anatase TiO2 (I41/amd) with Zr on 3.12% of the Ti sites (9.1×10²⁰ cm⁻³), periodic array of neutral dopants, at the undoped r2SCAN lattice, no spin-orbit coupling by LAK on r²SCAN geometries (remark: not checked against measurements) → dopant scattering potential for electrons (rms matrix element times cell volume, between states 0.66 Å⁻¹ apart and 0.12 eV from the band edge) 36 eV Å³
InP:As (F-43m, N_As = 6.1×10²⁰ cm⁻³, 3.12% of P sites), periodic array of neutral dopants, at the undoped r2SCAN+rVV10 lattice, no spin-orbit coupling by TASK on r²SCAN geometries (remark: not checked against measurements) → dopant scattering potential for electrons (rms matrix element times cell volume, between states 0.93 Å⁻¹ apart and 0.90 eV from the band edge) 13 eV Å³
InSb:Te (F-43m, N_Te = 2.3×10²⁰ cm⁻³, 1.56% of Sb sites), periodic array of neutral dopants, at the undoped r2SCAN+rVV10 lattice, no spin-orbit coupling by TASK on r²SCAN geometries (remark: not checked against measurements) → dopant scattering potential for electrons (rms matrix element times cell volume, between states 0.83 Å⁻¹ apart and 0.75 eV from the band edge) 110 eV Å³
C-doped InAlP2 (P-4m2, 6.25% of Al sites substituted, 6.8×10²⁰ cm⁻³), ordered alloy, periodic array of neutral dopants, at the undoped r2SCAN lattice, site symmetry m, no spin-orbit coupling by LAK on r²SCAN geometries (remark: not checked against measurements; another form is close in energy, and other methods may prefer it) → dopant scattering potential for electrons (rms matrix element times cell volume, between states 1.11 Å⁻¹ apart and 0.14 eV from the band edge) 73 eV Å³
anatase TiO2 (I41/amd) with a 6.25% Zr fraction on the Ti sublattice (1.8×10²¹ cm⁻³), periodic array of neutral dopants, at the undoped r2SCAN lattice, no spin-orbit coupling by LAK on r²SCAN geometries (remark: not checked against measurements) → dopant scattering potential for electrons (rms matrix element times cell volume, between states 0.66 Å⁻¹ apart and 0.12 eV from the band edge) 35 eV Å³